Computed values

When TiFeAl2 [No. 123] is calculated with r²SCAN, the mean Fe spin moment together with the spin it induces in its surroundings is 2.31 μ_B.

We ran r²SCAN on Hf2Fe2Al [No. 65] and found that its mean Fe spin moment together with the spin it induces in its surroundings is 1.62 μ_B.

When DyCu3Mn4O12 [Im-3] is calculated with r²SCAN, the mean Mn spin moment together with the spin it induces in its surroundings is 2.49 μ_B.

When MnAl5 [P6322] is calculated with r²SCAN, the mean Mn spin moment together with the spin it induces in its surroundings is 2.32 μ_B.

When calcium copper ruthenate [No. 204] is calculated with r²SCAN, the mean Cu spin moment together with the spin it induces in its surroundings is 0.50 μ_B and the mean Ru spin moment together with the spin it induces in its surroundings is 1.62 μ_B.

When MgRuTeO6 [No. 102] is calculated with r²SCAN, the mean Ru spin moment together with the spin it induces in its surroundings is 2 μ_B.

When YZn3Mn4O12 [No. 204] is calculated with r²SCAN, the mean Mn spin moment together with the spin it induces in its surroundings is 3.24 μ_B.

When rubidium hexachlorotechnetate [No. 225] is calculated with r2SCAN+rVV10, the mean Tc spin moment together with the spin it induces in its surroundings is 3 μ_B.

When LiFePtO4 [No. 74] is calculated with r2SCAN+U, the mean Fe spin moment together with the spin it induces in its surroundings is 5 μ_B.

When Rb2NiF4 [No. 139] is calculated with r2SCAN+U, the mean Ni spin moment together with the spin it induces in its surroundings is 2 μ_B.

We ran r²SCAN on TiNb2Sn [No. 131] and found that its mean Ti spin moment together with the spin it induces in its surroundings is 1.29 μ_B.

We ran r²SCAN on V4MnGa [No. 123] and found that its mean Mn spin moment together with the spin it induces in its surroundings is 3.05 μ_B.

When TlFeW2O8 [No. 164] is calculated with r2SCAN+U, the mean Fe spin moment together with the spin it induces in its surroundings is 5 μ_B.

When RuIrF6 [No. 149] is calculated with r²SCAN, the mean Ru spin moment together with the spin it induces in its surroundings is 1 μ_B.

We ran r2SCAN+U on KFe(CO3)2 [No. 148] and found that its mean Fe spin moment together with the spin it induces in its surroundings is 5 μ_B.

We ran r²SCAN on Ba3CoSn2O9 [No. 164] and found that its mean Co spin moment together with the spin it induces in its surroundings is 4.89 μ_B.